{"formula": "low-density non-crystalline InGaZnO4 (mass density 5.53 g/cm³)", "case": "Ga atom (neighbours O at 1.84, 1.87 and 1.87 Å; H at 1.56 Å; nearest metal Zn at 3.14 Å; 1.56 Å from the defect) at an O vacancy holding one H (charge -1; as H on metal; the missing O was bonded to 1 In and 2 Ga; nearest metals Ga at 1.6 Å, In at 2.3 Å, Ga at 2.6 Å, Zn at 3.5 Å and Ga at 3.5 Å)", "xc": "HSE06 ΔSCF on r2SCAN geometries", "remark": "not checked against measurements; a learned potential made the glass; metals trap two of the electrons, and in HSE06 such forms are almost never as stable as charge +1; includes a lasting rearrangement of the glass; without the cell's charged background, about 0.2 eV higher per unit of positive charge", "core-electron binding energy shift ΔCEBE of Ga 2p from the Ga mean in the defect-free film [eV]": 0.03}
{"formula": "amorphous In-Ga-Zn-O (In:Ga:Zn = 4:2:3)", "case": "Ga atom (neighbours O at 1.82, 1.84, 1.86 and 1.89 Å; nearest metal Ga at 2.94 Å), defect-free, melt-quenched sample 6", "xc": "r2SCAN ΔSCF", "remark": "not checked against measurements; a learned potential made the glass", "core-electron binding energy shift ΔCEBE of Ga 2p from the Ga mean in the defect-free film [eV]": 0.12}
{"formula": "Ga2O3 (amorphous)", "case": "Ga atom (with a share of the trapped electrons; neighbours O at 1.93, 1.96 and 2.09 Å; nearest metal Ga at 2.57 Å; 3.83 Å from the defect) at an O vacancy holding one H (charge -1; as H on metal; the missing O was bonded to 3 Ga; nearest metals Ga at 1.8 Å, Ga at 1.9 Å, Ga at 2.4 Å, Ga at 3.3 Å and Ga at 3.6 Å)", "xc": "r2SCAN ΔSCF", "remark": "not checked against measurements; a learned potential made the glass; metals trap two of the electrons, and in HSE06 such forms are almost never as stable as charge +1; without the cell's charged background, about 0.2 eV higher per unit of positive charge", "core-electron binding energy shift ΔCEBE of Ga 2p from the Ga mean in the defect-free film [eV]": -1.34}
{"formula": "amorphous In-Ga-Zn-O (In:Ga:Zn = 2:1:1)", "case": "Ga atom (neighbours O at 1.84, 1.85 and 1.91 Å; H at 1.62 Å; nearest metal Zn at 2.69 Å; 1.62 Å from the defect) at an O vacancy holding one H (charge +1; as H on metal; the missing O was bonded to 2 Ga and 1 Zn; nearest metals Ga at 1.8 Å, Zn at 1.9 Å, Ga at 2.6 Å, Ga at 2.7 Å and Ga at 3.7 Å)", "xc": "HSE06 ΔSCF on r2SCAN geometries", "remark": "not checked against measurements; a learned potential made the glass; without the cell's charged background, about 0.2 eV higher per unit of positive charge", "core-electron binding energy shift ΔCEBE of Ga 2p from the Ga mean in the defect-free film [eV]": 0.22}
{"formula": "amorphous In-Ga-Zn-O (In:Ga:Zn = 2:1:2)", "case": "Ga atom (neighbours O at 1.85, 1.89 and 1.94 Å; H at 1.54 Å; nearest metal Ga at 2.99 Å; 1.54 Å from the defect) at an O vacancy holding one H (charge +1; as H on metal; the missing O was bonded to 1 In and 2 Ga; nearest metals Ga at 2.1 Å, Ga at 2.4 Å, In at 2.7 Å, Zn at 3.2 Å and Zn at 3.2 Å)", "xc": "LAK ΔSCF on r2SCAN geometries", "remark": "not checked against measurements; a learned potential made the glass; without the cell's charged background, about 0.2 eV higher per unit of positive charge", "core-electron binding energy shift ΔCEBE of Ga 2p from the Ga mean in the defect-free film [eV]": 0.18}
{"formula": "amorphous Ga-Zn oxide (Ga:Zn = 5:1)", "case": "Ga atom (with a share of the trapped electrons; neighbours O at 1.89, 1.91 and 1.95 Å; nearest metal Ga at 2.48 Å; 3.94 Å from the defect) at interstitial H (charge -1; as a hydroxyl; nearest metals Ga at 2.3 Å, Zn at 2.4 Å, Ga at 2.5 Å, Ga at 2.6 Å and Ga at 2.7 Å)", "xc": "r2SCAN ΔSCF", "remark": "not checked against measurements; a learned potential made the glass; metals trap two of the electrons, and in HSE06 such forms are almost never as stable as charge +1; includes a lasting rearrangement of the glass; without the cell's charged background, about 0.2 eV higher per unit of positive charge", "core-electron binding energy shift ΔCEBE of Ga 2p from the Ga mean in the defect-free film [eV]": -0.45}
{"formula": "amorphous gallium zinc oxide with an atomic Ga:Zn ratio of 1:2", "case": "Ga atom (with a share of the trapped electrons; neighbours O at 1.88, 1.90 and 1.97 Å; nearest metal Zn at 2.39 Å; 3.44 Å from the defect) at an O vacancy holding one H (charge -1; as H on metal; the missing O was bonded to 2 Ga and 2 Zn; nearest metals Ga at 1.8 Å, Zn at 2.6 Å, Zn at 2.8 Å, Zn at 3.3 Å and Zn at 3.4 Å)", "xc": "LAK ΔSCF on r2SCAN geometries", "remark": "not checked against measurements; a learned potential made the glass; metals trap two of the electrons, and in HSE06 such forms are almost never as stable as charge +1; includes a lasting rearrangement of the glass; without the cell's charged background, about 0.2 eV higher per unit of positive charge", "core-electron binding energy shift ΔCEBE of Ga 2p from the Ga mean in the defect-free film [eV]": -0.73}
{"formula": "amorphous In-Ga-Zn-O (In:Ga:Zn = 2:3:1)", "case": "Ga atom (neighbours O at 1.81, 1.87 and 1.87 Å; H at 1.60 Å; nearest metal Zn at 3.04 Å; 1.6 Å from the defect) at an O vacancy holding two H (charge +2; as one H on metal and a hydroxyl; the missing O was bonded to 2 In, 1 Ga and 1 Zn; nearest metals Ga at 1.8 Å, In at 2.2 Å, Zn at 2.5 Å, In at 2.5 Å and In at 3.6 Å)", "xc": "HSE06 ΔSCF on r2SCAN geometries", "remark": "not checked against measurements; a learned potential made the glass; without the cell's charged background, about 0.2 eV higher per unit of positive charge", "core-electron binding energy shift ΔCEBE of Ga 2p from the Ga mean in the defect-free film [eV]": 0.17}
{"formula": "amorphous indium gallium oxide with an atomic In:Ga ratio of 1:1", "case": "Ga atom (neighbours O at 1.82, 1.89, 1.98 and 2.05 Å; H at 1.66 Å; nearest metal Ga at 2.98 Å; 1.66 Å from the defect) at an O vacancy holding one H (charge +1; as H on metal; the missing O was bonded to 3 In and 1 Ga; nearest metals Ga at 1.9 Å, In at 2.2 Å, In at 2.5 Å, In at 2.8 Å and In at 3.2 Å)", "xc": "HSE06 ΔSCF on r2SCAN geometries", "remark": "not checked against measurements; a learned potential made the glass; without the cell's charged background, about 0.2 eV higher per unit of positive charge", "core-electron binding energy shift ΔCEBE of Ga 2p from the Ga mean in the defect-free film [eV]": -0.02}
{"formula": "amorphous In-Ga-Zn-O (In:Ga:Zn = 1:3:2)", "case": "Ga atom (with a share of the trapped electrons; neighbours O at 1.90, 1.91 and 1.95 Å; nearest metal Zn at 2.36 Å; 3.81 Å from the defect) at an O vacancy holding one H (charge -1; as H on metal; the missing O was bonded to 2 In, 1 Ga and 1 Zn; nearest metals Ga at 1.8 Å, In at 1.9 Å, Zn at 2.6 Å, In at 3.0 Å and Ga at 3.6 Å)", "xc": "LAK ΔSCF on r2SCAN geometries", "remark": "not checked against measurements; a learned potential made the glass; it may ionize in a larger cell; metals trap two of the electrons, and in HSE06 such forms are almost never as stable as charge +1; without the cell's charged background, about 0.2 eV higher per unit of positive charge", "core-electron binding energy shift ΔCEBE of Ga 2p from the Ga mean in the defect-free film [eV]": -1.36}
{"formula": "bilayer of a-HfO2 on top of a-In3GaZn2O8", "case": "Ga atom (bonded to 4 O at 1.79 to 1.95 Å; 6.1 Å from the defect's centre; 1.1 Å into the amorphous In3GaZn2O8 from the interface) at an O vacancy with added H (charge +3; 0.3 Å into the amorphous HfO2 from the interface) in a stack", "xc": "HSE06 ΔSCF", "remark": "atoms' shifts narrowly missed their lab check; one small model of the interface; includes a wider rearrangement of the stack; atoms move off their sites; the passivant doesn't stay bonded at the defect", "Ga 2p chemical shift relative to the same atom in the absence of the defect [eV]": 0.59}
{"formula": "amorphous Ga-Zn oxide (Ga:Zn = 1:5)", "case": "metal with a share of the trapped electrons at an O vacancy (charge 0)", "xc": "LAK ΔSCF on r2SCAN geometries", "remark": "not checked against measurements; a learned potential made the glass", "average Ga 2p binding energy shift for 4 sites occupied by Ga, with respect to the Ga average in the defect-free film [eV]": -0.21, "minimum Ga 2p core-level shift (CLS) across 4 Ga sites, referenced to the mean Ga binding energy in the defect-free film [eV]": -0.80, "highest gallium 2p binding-energy shift among the 4 sites occupied by gallium, with that element's mean in the defect-free film taken as zero [eV]": 0.07, "site-to-site variation (1σ) in the Ga 2p core-level shift across the 4 sites where the atom in question is Ga [eV]": 0.41, "average Zn 2p binding energy shift for 10 sites occupied by Zn, with respect to the Zn average in the defect-free film [eV]": 0.28, "minimum Zn 2p core-level shift (CLS) across 10 Zn sites, referenced to the mean Zn binding energy in the defect-free film [eV]": -0.44}
{"formula": "wurtzite GaN", "sg": "P63mc", "case": "S on N's site next to interstitial F, charge 0, atom: Ga with 3 N at 1.92 to 1.93 Å and 1 S at 2.28 Å, 2.3 Å from the defect", "xc": "HSE06 ΔSCF on r2SCAN geometries", "remark": "such values missed their lab check, which had only other elements", "Ga 2p core-level binding energy shift from the defect-free crystal [eV]": 0.34}
{"formula": "amorphous In-Ga-Zn-O (In:Ga:Zn = 4:1:1)", "case": "metal with a share of the trapped electrons at an O vacancy holding one H (charge -1; with two electrons trapped on metals)", "xc": "HSE06 ΔSCF on r2SCAN geometries", "remark": "not checked against measurements; a learned potential made the glass; without the cell's charged background, about 0.2 eV higher per unit of positive charge; some sites may ionize in a larger cell; some sites aren't minima in HSE06; some sites include a lasting rearrangement of the glass; most sites are probably less stable than at charge +1", "average Ga 2p binding energy shift for 4 sites occupied by Ga, with respect to the Ga average in the defect-free film [eV]": -0.35, "minimum Ga 2p core-level shift (CLS) across 4 Ga sites, referenced to the mean Ga binding energy in the defect-free film [eV]": -0.68, "highest gallium 2p binding-energy shift among the 4 sites occupied by gallium, with that element's mean in the defect-free film taken as zero [eV]": -0.04}
{"formula": "amorphous indium gallium oxide with an atomic In:Ga ratio of 3:1", "case": "Ga atom (with a share of the trapped electrons; neighbours O at 1.85, 1.88 and 1.93 Å; nearest metal In at 2.56 Å; 4.25 Å from the defect) at interstitial H (charge -1; as a hydroxyl; nearest metals In at 2.7 Å, In at 2.7 Å, In at 2.7 Å, Ga at 2.8 Å and In at 3.2 Å)", "xc": "LAK ΔSCF on r2SCAN geometries", "remark": "not checked against measurements; a learned potential made the glass; metals trap two of the electrons, and in HSE06 such forms are almost never as stable as charge +1; includes a lasting rearrangement of the glass; without the cell's charged background, about 0.2 eV higher per unit of positive charge", "core-electron binding energy shift ΔCEBE of Ga 2p from the Ga mean in the defect-free film [eV]": -0.21}
{"formula": "amorphous In-Ga-Zn-O (In:Ga:Zn = 3:1:1)", "case": "Ga atom (with a share of the trapped electrons; neighbours O at 1.85, 1.86 and 1.90 Å; nearest metal Ga at 2.34 Å; 5.69 Å from the defect) at interstitial H (charge -1; as a hydroxyl; nearest metals Ga at 2.5 Å, In at 2.7 Å, In at 3.0 Å, In at 3.0 Å and In at 3.3 Å)", "xc": "HSE06 ΔSCF on r2SCAN geometries", "remark": "not checked against measurements; a learned potential made the glass; it may ionize in a larger cell; metals trap two of the electrons, and in HSE06 such forms are almost never as stable as charge +1; includes a lasting rearrangement of the glass; without the cell's charged background, about 0.2 eV higher per unit of positive charge", "core-electron binding energy shift ΔCEBE of Ga 2p from the Ga mean in the defect-free film [eV]": -0.80}
{"formula": "Al2O3 on cation-terminated In0.5Ga0.5As(001)", "case": "Ga atom (bonded to 2 O at 1.90 to 1.93 Å and 2 As at 2.42 to 2.47 Å; 1.0 Å into the In0.5Ga0.5As from the interface) in a stack", "xc": "r2SCAN ΔSCF on HSE06 geometries", "remark": "atoms' shifts narrowly missed their lab check; one small model of the interface; the alloy is an ordered stand-in", "E_B − ⟨E_B⟩ for Ga 2p (average taken inside the In0.5Ga0.5As) [eV]": 0.18}
{"formula": "bilayer of a-Al2O3 on top of a-InGa3Zn2O8", "case": "Ga atom (bonded to 4 O at 1.86 to 1.93 Å; 2.0 Å from the defect's centre; 0.9 Å into the amorphous Al2O3 from the interface) at an O vacancy with added 2 H (charge +2; 0.9 Å into the amorphous InGa3Zn2O8 from the interface) in a stack", "xc": "r2SCAN ΔSCF on HSE06 geometries", "remark": "atoms' shifts narrowly missed their lab check; one small model of the interface; includes a wider rearrangement of the stack; includes this model's interface dipole", "Ga 2p core-electron binding energy shift (ΔCEBE), zeroed at the interior average of the amorphous InGa3Zn2O8 film without the defect [eV]": 0.68}